Simulation summary

[PBEsol] MnP-type NiSi (001) surface, 13.8 Å thick film: density of states within about 0.2 eV of the Fermi energy = 0.386 states/eV per atom
[r2SCAN+rVV10] CoFeTe₄ (#10): density of states within about 0.2 eV of the Fermi energy = 0.422 states/eV per atom, spin polarization ratio near the Fermi energy = -4.08 %, largest local spin magnetic moment μ_spin = 2.259 Bohr magnetons